Compound; Symmetry; Case; Functional; E_strain [meV atom⁻¹]; Average in-plane stress (tensile positive) [GPa]
rock-salt vanadium carbide; Fm-3m; +1.6% biaxial strain in the (001) plane, other dimensions held; GFN1-xTB (tight binding); 8.179; 7.757
vacancy-ordered double perovskite cesium hexachlorostannate; -; -1% biaxial strain in the (001) plane; CHGNet 0.3.0 (machine-learned potential); 0.211; -0.106